AlSc2N3 [I4/mmm] (ε = +2.25% along [001], all other strain components zero) was studied in SCAN, where its energy relative to the unstrained cell equals 5.873 meV/atom and its uniaxial stress, positive in tension equals 7.940 GPa.
Ti4Ni4In2BiSb [I-4] (-0.5% biaxial strain in the (001) plane) was studied in CHGNet 0.3.0 (machine-learned potential), where its energy relative to the unstrained cell equals 0.561 meV/atom and its mean in-plane stress, positive in tension equals -1.004 GPa.
Within PBEsol+D3, KHS [P21/m] (-1.2% biaxial strain in the (001) plane) is found to have an energy relative to the unstrained cell of 0.995 meV/atom and a mean in-plane stress, positive in tension of -0.535 GPa.
Au2In2BiSb [P-4m2] (+3% biaxial strain in the (001) plane) was studied in PBEsol (remark: doubtful), where its energy relative to the unstrained cell equals 13.93 meV/atom.
Sr2CoZnO2Se2 [P3m1] (-1.5% uniaxial strain along [11-20]) was studied in PBEsol (remark: not the ground state), where its energy relative to the unstrained cell equals 1.039 meV/atom and its uniaxial stress, positive in tension equals -1.190 GPa.
Within MACE-MPA-0 (machine-learned potential), TaNb5S6 [P-31m] (+3% biaxial strain in the (0001) plane) is found to have an energy relative to the unstrained cell of 24.01 meV/atom and a mean in-plane stress, positive in tension of 8.034 GPa.
delafossite CuYO2 [R-3m] (-1% [11-20] uniaxial strain) was studied in PBEsol, where its energy relative to the unstrained cell equals 0.708 meV/atom and its uniaxial stress, positive in tension equals -1.511 GPa.
Within PBEsol, SnLi2K2Te4 [Fmm2] (biaxially strained by +3.6% in the (001) plane, cell otherwise fixed) is found to have an energy relative to the unstrained cell of 10.39 meV/atom and a mean in-plane stress, positive in tension of 1.383 GPa.
Within PBEsol+D3(BJ), Rb2CdF2I2 [I4/mmm] (-1.5% biaxial strain in the (001) plane) is found to have an energy relative to the unstrained cell of 3.380 meV/atom and a mean in-plane stress, positive in tension of -1.256 GPa.
MgCd2S3 [Immm] (+4.5% shear strain between [010] and [001]) was studied in PBEsol, where its energy relative to the unstrained cell equals 4.581 meV/atom and its shear stress equals 1.708 GPa.
InGa2AlP4 [P-4m2] (+1% biaxial strain in the (001) plane, other dimensions held) was studied in optB86b-vdW, where its energy relative to the unstrained cell equals 2.226 meV/atom and its mean in-plane stress, positive in tension equals 1.647 GPa.
Within PBEsol, scheelite lanthanum niobate (ε = +3% along [001], all other strain components zero) is found to have an energy relative to the unstrained cell of 5.955 meV/atom and a uniaxial stress, positive in tension of 4.485 GPa.
magnesium germanium nitride [R3m] (-0.5% [0001] uniaxial strain) was studied in TPSS, where its energy relative to the unstrained cell equals 0.688 meV/atom and its uniaxial stress, positive in tension equals -1.443 GPa.
Within PBEsol, Bi2In2S5O [P1] (-1.5% biaxial strain in the (010) plane) is found to have an energy relative to the unstrained cell of 2.906 meV/atom and a mean in-plane stress, positive in tension of -1.362 GPa.
Within LDA, MgCd4S2Se3 [R3m] (-3% uniaxial strain along [0001]) is found to have an energy relative to the unstrained cell of 4.693 meV/atom and a uniaxial stress, positive in tension of -1.868 GPa.
digallium pentatelluride [I4/m] (applied [001]–[110] shear of +3.6%) was studied in PBEsol, where its energy relative to the unstrained cell equals 2.152 meV/atom and its shear stress equals 0.639 GPa.
AlBN2 [Pm] (biaxially strained by +1.5% in the (100) plane, cell otherwise fixed) was studied in r²SCAN+rVV10, where its energy relative to the unstrained cell equals 7.041 meV/atom and its mean in-plane stress, positive in tension equals 8.200 GPa.
Within r2SCAN, rock-salt NaBr [Fm-3m] (+2.25% shear strain between [110] and [001]) is found to have an energy relative to the unstrained cell of 0.452 meV/atom and a shear stress of 0.245 GPa.
Within PET-OMAD-S (machine-learned potential), Al3AgAs2Te2 [P-4m2] (+1.6% biaxial strain parallel to (100)) is found to have an energy relative to the unstrained cell of 4.318 meV/atom and a mean in-plane stress, positive in tension of 1.637 GPa.
Within PET-OMAD-S (machine-learned potential), Cd2MgBeTe4 [P-42m] (biaxially strained by +1.6% in the (001) plane, cell otherwise fixed) is found to have an energy relative to the unstrained cell of 4.344 meV/atom and a mean in-plane stress, positive in tension of 1.389 GPa.
Within PBEsol, sodium gallate [I-42d] (biaxially strained by -3% in the (100) plane, cell otherwise fixed) is found to have an energy relative to the unstrained cell of 13.19 meV/atom and a mean in-plane stress, positive in tension of -5.802 GPa.
Within rigid-ion Morse (force field), davemaoite (calcium metasilicate) [Pm-3m] (biaxially strained by +4.5% in the (110) plane, cell otherwise fixed) is found to have an energy relative to the unstrained cell of 62.26 meV/atom and a mean in-plane stress, positive in tension of 20.62 GPa.
Within PET-MAD-S 1.6 (machine-learned potential), AlIrTaLi [F-43m] (+1.5% biaxial strain parallel to (001)) is found to have an energy relative to the unstrained cell of 4.523 meV/atom and a mean in-plane stress, positive in tension of 3.365 GPa.
IGZO [R3m] (+0.75% [1-100] uniaxial strain) was studied in PBEsol, where its energy relative to the unstrained cell equals 0.321 meV/atom and its uniaxial stress, positive in tension equals 1.169 GPa.